Calculated properties

1. the reaction HCOOH* → HCOO* + H* on Rh(211) precovered with 9.4 CO per nm², 1.07 nm² cell: r²SCAN+rVV10//rev-vdW-DF2 (remark: the same calculation in rev-vdW-DF2 missed its lab check on clean surfaces' barriers; the slab's lower magnetic state isn't used) activation energy (Ea) relative to the adsorbed reactant state 1.13 eV, activation barrier for the back reaction starting from separately adsorbed products 1.08 eV, apparent activation energy relative to the gas-phase reactant 0.11 eV, change in transition-state energy from the clean surface, with both energies relative to the gas 0.99 eV
2. cubic CdTe, Ge substituting for Cd, net spin moment: 1 μB for charge +1, 0 μB for charge 0: r2SCAN meta-GGA (remark: such energies were too low in their lab check) classical (Franck-Condon) emission energy for radiative electron capture at charge +1 0.40 eV, vertical electron photoionization energy of the defect in charge state 0 0.90 eV, vertical emission energy for recombination of a valence band hole with the defect in charge state 0 0.28 eV, vertical photoionization energy for hole emission from charge state +1 0.78 eV